Computed values

formula & symmetry & system & experiment & functional & remark & result \\
\hline
HgTiO3 & R-3c & +2% uniaxial strain along [1-100], other dimensions held & - & DFT (PBE) & - & computed smallest valence-to-conduction band gap at the same k-point 1.377 eV \\
ScSbSe$_2$Te & R3m, rhombohedral & - & - & SevenNet-l3i5+D3(BJ) (machine-learned potential) & without LO-TO splitting & highest-frequency Γ mode without LO–TO splitting 258 1/cm \\
PdNiSi$_2$ & P4mm, tetragonal & - & - & DFT (PBEsol) & - & electronic density of states near the Fermi level (within about 0.2 eV) 0.284 states/eV per atom; average Fermi velocity 6.248 10⁵ m/s; Voigt–Reuss–Hill shear modulus 42.95 GPa; modulus of elasticity (Hill average) 119.3 GPa; C$_{11}$ 189.1 GPa; C$_{12}$ 186.9 GPa \\
K$_3$NaCrCl$_6$ & R$\bar{3}$m, rhombohedral & 2 GPa & - & LAK & - & computed E$_g$ 0.00 eV \\
B2 YZn & Pm-3m & - & band gap 0 eV (a metal, no gap) & PW91 & - & computed E$_g$ 0.00 eV \\
HfSSe & Cm & - & - & r2SCAN meta-GGA & doubtful: it includes the strain energy of another functional's geometry & ΔE$_f$ -1.68 eV per atom \\
CoPdSi & P$\bar{6}$2m, hexagonal & ferromagnetic & - & DFT-LDA & doubtful & ΔE$_f$ -0.58 eV per atom \\
NbVP$_2$ & Imm2, orthorhombic & -1.5% equibiaxial strain in (001) & - & DFT (PBE) & - & longest V–neighbour distance in the first coordination sphere 2.429 angstrom; (001) out-of-plane strain 1.460 % \\